DFT-r2SCAN run on Pd3Se4 [C2/m] finished: shear modulus = 18 GPa, Young's modulus = 49 GPa
DFT-r2SCAN run on Bi2OSr4 [I4mm] finished: shear modulus = 26 GPa, Young's modulus = 64 GPa
DFT-r2SCAN run on AgPt7Sb2 [I4/mmm] finished: shear modulus = 53 GPa, Young's modulus = 146 GPa
DFT-r2SCAN run on Al4C4Hf [P-3m1] finished: shear modulus = 134 GPa, Young's modulus = 326 GPa
r2SCAN+rVV10 run on Ba2SnTe3 [C2/c] finished: shear modulus = 15 GPa, Young's modulus = 40 GPa
DFT-r2SCAN run on AgO3Ta [Pm-3m] finished: shear modulus = 102 GPa, Young's modulus = 266 GPa
r2SCAN+rVV10 run on BiRhS [P213] finished: shear modulus = 69 GPa, Young's modulus = 175 GPa
DFT-r2SCAN run on Hf4N2Si [Cmcm] finished: shear modulus = 109 GPa, Young's modulus = 277 GPa